First-principles data

Task: estimate the GGA-PBE result for the (110) surface of titanium molybdenum silicide (TiMoSi<sub>4</sub>) (space group F222, orthorhombic) (film thickness 8.2 Å).
Answer: specific surface energy 2.26 J m-2

Task: estimate the optB86b-vdW result for the (100) surface of strontium palladium arsenide (SrPd<sub>2</sub>As<sub>2</sub>) (space group P4/nmm, tetragonal) (film thickness 9.0 Å) (remark: doubtful: it includes the strain energy of another functional's geometry).
Answer: specific surface energy 0.96 J m-2

Q: What does GGA-PBEsol give for Sn3SSe2 (space group P-3m1)?
A: The length of lattice vector a is 4.154 Å and the c lattice constant is 10.16 Å.

Q: What does r²SCAN give for an atomically thin sheet of ordered PtPdSe<sub>2</sub>Te<sub>1.5</sub>S<sub>0.5</sub>?
A: The heat of formation is -0.27 eV atom⁻¹.

Q: What does RPBE give for the Cd<sub>2</sub>AsCl(11-20) surface (space group P3m1, trigonal) (film thickness 6.7 Å)?
A: The electron affinity χ is 4.01 eV.

Task: estimate the GGA-PBE result for hafnium substituting for manganese in manganese niobium oxide (MnNbO<sub>4</sub>) (space group Cmmm, orthorhombic) (1 of 4 replaced) (remark: not the ground state).
Answer: length of lattice vector a 6.616 Å, lattice parameter b 6.979 Å, c lattice constant 3.057 Å, ⟨d<sub>NN</sub>⟩ (dopant site, 4-fold coordination) 2.066 Å and ΔV<sub>atom</sub>/V<sub>atom</sub> 1.072 %

Task: estimate the GGA-PBE result for P substituting for Te (next to 3 Bi) in a sheet of GeBi2Te4 (1 in 16) (remark: doubtful).
Answer: E<sub>vac</sub> − E<sub>F</sub> 5.01 eV

Experimentally, Bi2Te3 (R-3m) has an electron affinity of 5.2 eV.
Q: What does HSE06@PBE give for an atomically thin sheet of Bi<sub>2</sub>Te<sub>3</sub> (bismuth telluride) (space group R-3m, rhombohedral) (2 layers thick)?
A: The electron affinity χ is 4.25 eV.

Q: What does r²SCAN give for As substituting for Te (site 4 of 5) in Mg2Zn3Te5 (space group R3m) (1 in 20) (remark: doubtful: it includes the strain energy of another functional's geometry)?
A: The substitutional energy is 1.94 eV.

Task: estimate the GGA-PBEsol result for the GeSi<sub>3</sub>C<sub>3</sub>Sn(11-20) surface (space group R3m, rhombohedral) (film thickness 8.4 Å).
Answer: specific surface energy 1.12 J m-2

Task: estimate the GGA-PBEsol result for ordered Al<sub>0.5</sub>Ga<sub>0.5</sub>Sb (space group P3m1, trigonal).
Answer: bulk modulus K 53 GPa

Task: estimate the GGA-PBE result for Nb substituting for W in CaWO4 (space group I41/a) (1 in 4).
Answer: total spin moment m<sub>s</sub> of the cell 1 Bohr magnetons and maximum local spin moment 0.142 Bohr magnetons